Computed values

At the DFT (PBEsol) level, C diffusion in fcc Rh along the Σ3 (111) symmetric tilt grain boundary with tilt axis [1-10] (remark: the same calculation in r2SCAN missed its lab check) shows an energy barrier for interstitial carbon migration parallel to [1-10] of 1.58 eV and an energy barrier for interstitial carbon migration parallel to [11-2] of 1.58 eV.